[r²SCAN] Y2Zn3Sn (Fmmm): g(EF) = 0.55 per eV per atom
[r²SCAN] Sr5Ge2Si (I4/mcm): Ge–Ge nearest-neighbor distance = 2.60 Å, first-neighbor distance r(Sr–Ge) = 3.25 Å, first-neighbor distance r(Sr–Si) = 3.46 Å
[r²SCAN] Ca2LaRhPt2Pb3 (Amm2): absorption cross section per particle volume (C_abs/V) for a small sphere immersed in water, 400 to 700 nm = 15 μm²/μm³, absorption cross section per particle volume (C_abs/V) for a small sphere immersed in water, 700 to 1350 nm = 5.1 μm²/μm³
[r²SCAN] HgZnS2 (Pmn21): ΔE(VB1–VB2) = 0.03 eV
[r²SCAN] Fe2Ni3Zn (P4/mmm): logarithmic volume derivative of the magnetic moment = 0.57, bulk modulus (K) = 184 GPa
[HSE] ordered Rb2PtAs0.5P0.5 (Amm2): calculated band gap = 0.00 eV
[r2SCAN+U] V3O3(PO4) (R3m): m(V) = 1.52 Bohr magnetons
[r2SCAN+rVV10] Ca4AsTe2Cl (P2/m): energy above hull (E_hull) = 47 meV atom⁻¹, cohesive energy (E_coh) = 4.19 eV/atom, ρ_calc = 3.78 g cm⁻³, spin-orbit-corrected formation energy per atom = -1.904 eV/atom
[r²SCAN] MnFeRh6 (P4/mmm): net magnetization = 0.058 T, P(EF) = -22 %
[r²SCAN] YbMnGe (P-62m): logarithmic volume derivative of the magnetic moment = 0.38, bulk modulus (K) = 67.8 GPa
[r²SCAN] Ca5LaMg6 (Immm): formation energy from the elements = -0.09 eV/atom
[r²SCAN] YZrAs2 (P4/mmm): formation energy from the elements = -1.50 eV/atom